Simulation summary

ring opening of adsorbed cyclo[C(CHC)CHCHCHCH] to CHCHCHCHCCHC* on Ru(10-11) by harmonic transition-state theory on RPBE//rev-vdW-DF2 => log₁₀ of the forward rate constant k_f (s⁻¹) at 200 °C 4.0, log₁₀ of the forward rate constant k_f (s⁻¹) at 300 °C 5.5, log₁₀ of the forward rate constant k_f (s⁻¹) at 400 °C 6.6, 300 °C reverse rate constant, log10(k/s⁻¹) 7.0
Rh(CH2CHCH2)(CO)2 on the (211) surface of rhodium by optB88-vdW//rev-vdW-DF2 (remark: the same calculation in rev-vdW-DF2 missed its lab check) => binding energy to the surface (negative if bound) -4.17 eV, formation energy ΔE_f with respect to solid rhodium and gaseous CH4, H2O and H2 3.27 eV